{"formula": "rock-salt TaC", "sg": "Fm-3m", "experiment": "a = 4.456 Å, density = 14.4 g/cm³ (X-ray)", "xc": "r²SCAN", "lattice constant a [Å]": 4.462, "density [g/cm³]": 14.42, "mean distance to the nearest neighbour [Å]": 2.231, "shortest distance from Ta to its first shell of neighbours [Å]": 2.231, "longest distance from Ta to its first shell of neighbours [Å]": 2.231}
{"formula": "orthorhombic Sr2SnO4 (strontium orthostannate)", "sg": "Cmce", "case": "pressurized to 2.5 GPa", "xc": "HSE", "lattice constant a [Å]": 5.672, "lattice constant b [Å]": 12.41, "lattice constant c [Å]": 5.777, "density [g/cm³]": 5.847, "mean distance to the nearest neighbour [Å]": 2.138, "shortest distance from O to its first shell of neighbours [Å]": 2.036}
{"formula": "ZnTaVO6", "sg": "P1", "case": "+3% biaxial strain in the (001) plane", "xc": "GGA-PBEsol", "lattice constant a [Å]": 3.850, "lattice constant b [Å]": 5.479, "lattice constant c [Å]": 6.727, "density [g/cm³]": 4.862, "mean distance to the nearest neighbour [Å]": 1.793, "shortest distance from Zn to its first shell of neighbours [Å]": 1.897}
{"formula": "Rb2VF4", "sg": "I4/mmm", "xc": "r²SCAN", "lattice constant a [Å]": 4.158, "lattice constant c [Å]": 13.83, "density [g/cm³]": 4.137, "mean distance to the nearest neighbour [Å]": 2.287}